{"compound": "La4N2O3", "space_group": "#58", "method": "SevenNet-l3i5 (machine-learned potential)", "lowest zone-center optical phonon frequency (negative if imaginary) [cm⁻¹]": -35.87}
{"compound": "1T-SnSe2", "space_group": "P-3m1", "system": "-2.25% uniaxial strain along [1-100]", "method": "PET-OMat-S+D3(BJ) (machine-learned potential)", "lowest zone-center optical phonon frequency (negative if imaginary) [cm⁻¹]": 120.0}
{"compound": "InGa3As4", "space_group": "#38", "system": "+3% biaxial strain in the (001) plane", "method": "SevenNet-0 (machine-learned potential)", "lowest zone-center optical phonon frequency (negative if imaginary) [cm⁻¹]": 57.92}
{"compound": "Ti3MoSi4", "space_group": "#47", "system": "-1.5% biaxial strain in the (010) plane", "method": "PBEsol", "lowest zone-center optical phonon frequency (negative if imaginary) [cm⁻¹]": 33.25}